Relaxed structures from a DFT study of the etch step (*GeH)(*Si)2Si(OH) + HF(g) + HF(g) → (*GeH)(*Si)2SiF + HF(g) + H2O(g) (HF replacing OH, with a second HF as the proton's relay) on Si0.5Ge0.5(100), with OH on each dimer's Si and H on its Ge, on alternate sides of the row

They can include metastable forms, forms that only their symmetry keeps from distorting, and reference structures, such as a clean host or a free molecule. Many lattices were held, and may come from another functional. Learned potentials proposed many of the starting structures, and made any amorphous part.

A slab (28 Ge, 24 H, 4 O and 28 Si atoms), relaxed in r2SCAN+rVV10 with the first 32 atoms held:
84
Lattice="11.0667 0 0 0 11.0667 0 0 0 27.5" pbc="T T F"
H 3.598 0.842 6.015
H 9.121 0.841 6.005
H 4.704 1.916 6.021
H 10.257 1.954 6.036
H 0.807 3.582 6.037
H 6.372 3.599 6.017
H 1.93 4.685 6.029
H 7.483 4.721 6.046
H 9.133 6.326 6.044
H 3.584 6.371 6
H 4.724 7.489 6.036
H 10.237 7.505 6.044
H 0.831 9.102 6.049
H 6.342 9.119 6.042
H 1.928 10.234 6.017
H 7.467 10.225 6.018
Ge 2.767 0 6.959
Ge 8.3 0 6.959
Si 0 2.767 6.959
Ge 5.533 2.767 6.959
Ge 2.767 5.533 6.959
Si 8.3 5.533 6.959
Si 0 8.3 6.959
Si 5.533 8.3 6.959
Si 1.383 1.383 8.343
Ge 6.917 1.383 8.343
Si 4.15 4.15 8.343
Ge 9.683 4.15 8.343
Si 1.383 6.917 8.343
Si 6.917 6.917 8.343
Ge 4.15 9.683 8.343
Ge 9.683 9.683 8.343
Si 2.722 2.81 9.673
Si 0.051 5.515 9.705
Ge 5.537 5.528 9.725
Ge 2.757 8.277 9.746
Si 8.255 8.303 9.688
Si 5.546 11.05 9.718
Ge 0.001 0.041 9.765
Ge 8.334 2.739 9.792
Ge 4.112 1.39 10.993
Ge 9.663 6.903 10.993
Si 1.366 4.129 11.132
Si 6.936 4.159 11.073
Si 1.399 9.697 11.068
Si 9.718 1.395 11.232
Ge 4.164 6.912 11.225
Ge 6.903 9.668 11.171
Ge 5.536 2.772 12.388
Si 8.276 5.546 12.369
Ge 11.057 8.318 12.384
Si 2.765 11.056 12.369
Si 0.038 2.764 12.572
Ge 2.728 5.486 12.62
Si 5.536 8.304 12.643
Ge 8.34 11.056 12.639
Si 1.451 1.297 13.827
Si 4.084 9.768 13.838
Ge 9.64 4.233 13.853
Si 6.988 6.851 13.854
Si 9.776 9.614 13.924
Ge 6.837 1.425 13.954
Ge 4.223 4.085 13.97
Ge 1.293 6.97 13.953
Si 5.01 0.432 15.131
Si 6.068 5.101 15.137
Ge 8.802 7.787 15.138
Ge 2.257 8.886 15.126
Si 0.496 10.619 15.087
Ge 3.263 2.165 15.152
Ge 7.777 3.325 15.164
Si 10.519 6.04 15.166
O 0.135 0.108 16.612
H 2.829 2.506 16.6
H 8.195 2.987 16.618
H 8.376 8.158 16.577
H 2.673 8.563 16.585
O 10.826 5.644 16.747
O 5.729 5.672 16.658
O 5.488 11.055 16.657
H 11.023 4.722 16.935
H 4.913 10.441 17.125
H 10.651 10.601 17.153
H 5.422 5.031 17.305
